{"compound": "V4ZnC2As", "space_group": "P-6m2", "system": "ε = +1.5% along [11-20], all other strain components zero", "method": "r2SCAN+D3(BJ)-ATM", "D(E) averaged from about 0.2 eV below to about 0.2 eV above EF [states/eV per atom]": 0.519, "ΔE vs. the undeformed cell [meV/atom]": 2.845, "tension-positive uniaxial stress [GPa]": 4.959}
{"compound": "MgTi2N", "space_group": "C2/m", "system": "keeping the MgZr2N lattice", "method": "MS0", "remark": "doubtful", "D(E) averaged from about 0.2 eV below to about 0.2 eV above EF [states/eV per atom]": 0.769, "⟨vF⟩ [10⁵ m/s]": 2.666}
{"compound": "FeS", "space_group": "P-6m2", "system": "at 6 GPa", "method": "HSE06 hybrid DFT", "remark": "not the ground state", "D(E) averaged from about 0.2 eV below to about 0.2 eV above EF [states/eV per atom]": 0.235, "DOS spin polarization near EF [%]": 10.35, "highest spin magnetic moment among all atomic sites [Bohr magnetons]": 3.432, "observed": "FeS (hexagonal) at ambient pressure: ordered moment 4 μB (for Fe, neutron diffraction)"}
{"compound": "Sr2Ag3GaSn4", "space_group": "P-4m2", "method": "LDA+SOC", "remark": "doubtful", "D(E) averaged from about 0.2 eV below to about 0.2 eV above EF [states/eV per atom]": 0.396}
{"compound": "CoCuSn3", "space_group": "P63mc", "method": "LAK", "D(E) averaged from about 0.2 eV below to about 0.2 eV above EF [states/eV per atom]": 0.347}
{"compound": "Mg5RhZn", "space_group": "P4/mmm", "method": "AM05", "D(E) averaged from about 0.2 eV below to about 0.2 eV above EF [states/eV per atom]": 0.422, "Hill shear modulus [GPa]": 28.39, "Young's modulus (Voigt–Reuss–Hill average) [GPa]": 73.07, "C11 [GPa]": 107.4, "C12 [GPa]": 19.45, "C13 [GPa]": 46.95}
{"compound": "W2GaC", "space_group": "R3m", "method": "HSE06 hybrid DFT", "D(E) averaged from about 0.2 eV below to about 0.2 eV above EF [states/eV per atom]": 0.454, "⟨vF⟩ [10⁵ m/s]": 5.846, "Hill shear modulus [GPa]": 115.0, "Young's modulus (Voigt–Reuss–Hill average) [GPa]": 295.8, "C11 [GPa]": 350.6, "C12 [GPa]": 113.8}
{"compound": "Pd3Al", "space_group": "Fm-3m", "method": "rSCAN", "D(E) averaged from about 0.2 eV below to about 0.2 eV above EF [states/eV per atom]": 0.361, "⟨vF⟩ [10⁵ m/s]": 6.677}
{"compound": "FeSi2", "space_group": "I4/mmm", "method": "optB88-vdW", "D(E) averaged from about 0.2 eV below to about 0.2 eV above EF [states/eV per atom]": 0.884, "⟨vF⟩ [10⁵ m/s]": 2.650, "DOS spin polarization near EF [%]": -54.66, "highest spin magnetic moment among all atomic sites [Bohr magnetons]": 0.658}
{"compound": "Cr2PdSe6", "space_group": "P-31m", "system": "at 2 GPa", "method": "HSE06 hybrid DFT", "D(E) averaged from about 0.2 eV below to about 0.2 eV above EF [states/eV per atom]": 0.255, "DOS spin polarization near EF [%]": 23.87, "highest spin magnetic moment among all atomic sites [Bohr magnetons]": 2.950}
{"compound": "Ti2Ag", "space_group": "I4/mmm", "system": "ε_[001] = -0.75%, uniaxial", "method": "HSE06 hybrid DFT", "D(E) averaged from about 0.2 eV below to about 0.2 eV above EF [states/eV per atom]": 0.369, "⟨vF⟩ [10⁵ m/s]": 5.360, "ΔE vs. the undeformed cell [meV/atom]": 0.198, "tension-positive uniaxial stress [GPa]": -0.343}
{"compound": "La3Rh2InGa2", "space_group": "Amm2", "method": "r2SCAN meta-GGA", "D(E) averaged from about 0.2 eV below to about 0.2 eV above EF [states/eV per atom]": 0.796}